DFT results

Crystal  Space group  Case  Method  Peak n-type ZT at 900 K with the lattice thermal conductivity scaled from 300 K
O6 Ra1 Rb1 W1 Y1  F-43m  temperature: 300  derived from AMSET without the carriers' screening of phonons (r2SCAN's bands fitted to HSE06's, with spin-orbit coupling), and from the phonons' Boltzmann equation (r2SCAN)  0.39
S1 Se2  C2  -  derived from AMSET without the carriers' screening of phonons (r2SCAN's bands fitted to HSE06's, with spin-orbit coupling), and from the phonons' Boltzmann equation (r2SCAN+rVV10)  0.85
Bi4 O8 Te1 Y2  P4/mmm  temperature: 300  derived from AMSET without the carriers' screening of phonons (r2SCAN's bands fitted to HSE06's, with spin-orbit coupling), and from the phonons' Boltzmann equation (r2SCAN)  0.19
scheelite-type LuVO4  I41/a  -  derived from AMSET without the carriers' screening of phonons (r2SCAN's bands fitted to HSE06's, with spin-orbit coupling), and from the phonons' Boltzmann equation (r2SCAN)  0.1
Mg1 Po1  F-43m  -  derived from AMSET without the carriers' screening of phonons (r2SCAN's bands fitted to HSE06's, with spin-orbit coupling), and from the phonons' Boltzmann equation (r2SCAN+rVV10)  0.2